Simulation summary

| Crystal | Space group | Case | Theory | Remark | Result |
|---|---|---|---|---|---|
| Al5N6Sc | P-4m2, No. 115 | -0.8% biaxial strain in the (110) plane | PET-MAD-S 1.6 (machine-learned potential) | - | strain-induced change in total energy 1.094 meV atom⁻¹; mean in-plane normal stress in the tension-positive convention -2.084 GPa |
| B31 nickel monosilicide | - | +2% biaxial strain in the (100) plane | DFT-r2SCAN | doubtful | strain-induced change in total energy 8.658 meV atom⁻¹ |
| B2BaMgS6Sr | Cm, No. 8 | +2% biaxial strain in the (100) plane | PET-MAD-S 1.6 (machine-learned potential) | - | strain-induced change in total energy 5.710 meV atom⁻¹; mean in-plane normal stress in the tension-positive convention 2.004 GPa |
| ClCsF6 | R-3, No. 148 | -1.6% biaxial strain in the (0001) plane | r2SCAN+D3(BJ)-ATM | - | strain-induced change in total energy 1.184 meV atom⁻¹; mean in-plane normal stress in the tension-positive convention -0.749 GPa |
| HgS2Se2Zn3 | Pm, No. 6 | +2% uniaxial strain along [100] | SOGGA | - | strain-induced change in total energy 2.631 meV atom⁻¹; axial stress under uniaxial loading (tensile positive) 1.992 GPa |
| zinc-blende cadmium monosulfide | F-43m, No. 216 | +1% uniaxial strain along [110] | DFT-PBEsol | - | strain-induced change in total energy 0.377 meV atom⁻¹; axial stress under uniaxial loading (tensile positive) 0.495 GPa |
| γ-P3N5 | Imm2 | -2% uniaxial strain along [100] | SCAN+rVV10 | - | strain-induced change in total energy 10.76 meV atom⁻¹; axial stress under uniaxial loading (tensile positive) -19.18 GPa |
| rock-salt barium monotelluride | - | +1.5% biaxial strain in the (001) plane, other dimensions held | DFT-r2SCAN | - | strain-induced change in total energy 4.441 meV atom⁻¹; mean in-plane normal stress in the tension-positive convention 1.119 GPa |
| Ag7Ir | Fm-3m, No. 225 | +3% biaxial strain in the (001) plane | CHGNet 0.3.0 (machine-learned potential) | - | strain-induced change in total energy 6.272 meV atom⁻¹; mean in-plane normal stress in the tension-positive convention 1.843 GPa |
| Br6IrLiRb2 | P-3m1, No. 164 | +2.4% biaxial strain in the (11-20) plane, other dimensions held | DFT-r2SCAN | - | strain-induced change in total energy 2.947 meV atom⁻¹; mean in-plane normal stress in the tension-positive convention 0.597 GPa |
| α′-digallium trisulfide | Cc, No. 9 | +1.2% biaxial strain in the (001) plane | SevenNet-0 (machine-learned potential) | - | strain-induced change in total energy 0.951 meV atom⁻¹; mean in-plane normal stress in the tension-positive convention 0.540 GPa |
| Ag2CdGeS4 | I-4 | +1.5% biaxial strain in the (001) plane | DFT-PBEsol | - | strain-induced change in total energy 1.556 meV atom⁻¹; mean in-plane normal stress in the tension-positive convention 0.737 GPa |